| formula | space group | system | method | unit-cell parameter a [angstrom] | c-axis lattice parameter [angstrom] | mean dopant–neighbour distance over the 4 closest atoms [angstrom] | ΔV_atom/V_atom [%] |
|---|---|---|---|---|---|---|---|
| AgAlTe2 (silver aluminum telluride) | I-42d | phosphorus substitutional on aluminum (P_Al), 1 in 8 | r2SCAN | 6.386 | 12.14 | 2.721 | 0.660 |